In3SbSe2 (space group No. 139) / r2SCAN-L / ΔE_f -0.41 eV per atom
Zr2CrMn2Fe (space group No. 12) / vdW-DF-cx (remark: doubtful: it includes the strain energy of another functional's geometry) / ΔE_f -0.11 eV per atom
ZnPb3Sn2Te6 (space group No. 12) / DFT-HSE06 (remark: doubtful: it includes the strain energy of another functional's geometry) / ΔE_f -0.35 eV per atom
SrHOI (space group No. 186) / SevenNet-0 (machine-learned potential) / ΔE_f -1.94 eV per atom
gallium selenide (space group No. 194) / DFT (LDA) / ΔE_f -0.33 eV per atom; vs experiment: GaSe (phase not stated): formation enthalpy = -145 kJ/mol (single crystal, 298.15 K, combustion and synthesis calorimetry)
LiNaNb2S6 (space group No. 25) / DFT-PBEsol / ΔE_f -0.87 eV per atom
In2SMoO8 (space group No. 65) / DFT-PBEsol / ΔE_f -1.38 eV per atom
Sr2Bi2S5 (space group No. 12) / AM05 / ΔE_f -1.12 eV per atom
Ti4SnC2Se (space group No. 187) / DFT-r2SCAN / ΔE_f -1.04 eV per atom
MoWReS5Te (space group No. 8) / DFT (LDA) / ΔE_f -0.79 eV per atom
CdZn3SiO6 (space group No. 160) / vdW-DF2 / ΔE_f -1.56 eV per atom
Sr3CaSO3 (space group No. 38) / MACE-MPA-0+D3(BJ) (machine-learned potential) / ΔE_f -2.76 eV per atom
Pt5AuIn2 (space group No. 139) / PET-OMAD-S (machine-learned potential) / ΔE_f -0.34 eV per atom
HgZnSSe (space group No. 25) / DFT-PBEsol / ΔE_f -0.45 eV per atom
CsInBr3 (space group Imm2) / MS0 / ΔE_f -1.40 eV per atom
CoNiGa2 (space group No. 123) / DFT-r2SCAN / ΔE_f -0.30 eV per atom